Simulation summary

Within DFT (r2SCAN), CaRh2Ga2 in #139 is found to have a shear modulus of 42 GPa and a Young's modulus of 110 GPa. CsCo20Ge6 in P-3m1 was studied in DFT (r2SCAN), where its shear modulus equals 56 GPa and its Young's modulus equals 146 GPa. scheelite-type AgIO4 was studied in hybrid DFT (HSE06), where its theoretical band gap equals 1.72 eV. When it is measured, the band gap is 1.69 eV (direct). Within r2SCAN+rVV10, SrMg2As2 in #164 is found to have a formation energy of -1.16 eV/atom. Within r2SCAN+rVV10, Mg2Sc2Ti5O2N7 in #139 is found to have a volume of 9.8 Å³/atom. Within r2SCAN+rVV10, Mg5InAl9Te20 in #1 is found to have a formation energy of -0.67 eV/atom. Within r2SCAN+rVV10, CrTi4O11 in P21/m is found to have a volume of 11.2 Å³/atom. Within DFT (r2SCAN), GdAg24Al7F48 in #2 (remark: the magnetic order is undecided) is found to have a magnetic moment of 0.09 μB/atom. The (010) surface of GaSe2 in P-1 was studied in r2SCAN+rVV10, where its ionization potential equals 4.92 eV. TiBeCd7Si7As12P4 in #1 was studied in B3LYP, where its formation energy equals -0.23 eV/atom. An Ag interstitial defect in Hf2GeSiO8 in #2 was studied in the study of a defect (r2SCAN, against HSE06's band edges), where its defect's formation energy in mid-gap, under the growth that favours it equals 6.96 eV and its mid-gap cost of interstitial Ag from its element equals 6.96 eV. Within r2SCAN+rVV10, CuAlS2 in #26 is found to have a shear modulus of 37 GPa and a Young's modulus of 97 GPa. Within r2SCAN+rVV10, Ag10Te in #129 is found to have an elongation of the equilibrium shape of 1, a flatness of the equilibrium shape of 2.28, a share of the equilibrium shape on its main form of face of 50 %, a mean surface energy of the equilibrium shape of 0.74 J/m², a formation energy of a 5 nm particle of 0.116 eV per atom and a sphericity of the equilibrium shape of 0.82. CdAl6B10 (0001) in #187 was studied in DFT (r2SCAN), where its surface energy equals 0.40 J/m2. K3Cu2Au11 in Immm was studied in DFT (r2SCAN), where its volume equals 20.9 Å³/atom. CuIrO2 in #166 was studied in hybrid DFT (HSE06), where its theoretical least direct gap equals 2.98 eV.